Calculated properties

| Compound | System | Functional | Remark | E_ads of the molecule (negative = bound) [eV] |
|---|---|---|---|---|
| clean (0001) surface of ruthenium | NH3 adsorbed on a full inhibitor layer of butanethiol (bound by BuSH → C4H9S* + ½ H2; 5.7 per nm²), surface cell area 1.57 nm² | optB88-vdW//r2SCAN+rVV10 | r2SCAN+rVV10 missed its lab check on layers' densities and losses; includes a rearrangement of the surface | 0.00 |
| clean (110) surface of tungsten | tetrakis(tert-butoxo)hafnium adsorbed on a full inhibitor layer of butanal (bound by butanal → C4H7O* + ½ H2; 4.0 per nm²), less one molecule per cell,, surface cell area 1.48 nm² | rev-vdW-DF2//r2SCAN+rVV10 | not checked against measurements | -0.95 |
| a-SiO2 slab with 4.1 surface OH per nm² | tetrakis(dimethylamido)hafnium adsorbed on a full inhibitor layer of dichlorodimethylsilane (bound by SiMe2Cl2 + H* → SiC2H6Cl* + HCl; 2.8 per nm²), surface cell area 1.45 nm² | r2SCAN+rVV10 | not checked against measurements; one patch of a glass that a learned potential made; the slab has a lower form | -0.67 |
| a-HfO2 slab with 6.7 surface OH per nm² | (cyclopentadienyl)tris(dimethylamido)hafnium adsorbed on a full inhibitor layer of trichloro(propyl)silane (bound by Si(nPr)Cl3 + H* → SiC3H7Cl2* + HCl; 2.5 per nm²), less one molecule per cell,, surface cell area 1.19 nm² | r2SCAN+rVV10 | not checked against measurements; one patch of a glass that a learned potential made | -1.07 |